Crystal  Symmetry  Functional  Remark  EMFP at 295 K, ∥ a (ρλ product / phonon-limited resistivity) [nm]  λ<sub>c</sub> at 295 K, electron mean free path from (ρλ)_c/ρ<sub>ph</sub>,c [nm]  λ<sub>e</sub> along a (current-weighted, T = 295 K) [nm]  Electron mean free path along [001], weighted by contribution to the current, at 295 K [nm]
NbRh<sub>3</sub>  P6<sub>3</sub>/mmc, no. 194  r²SCAN + Boltzmann transport  this method missed its lab check  8.96  7.97  11.1  9.93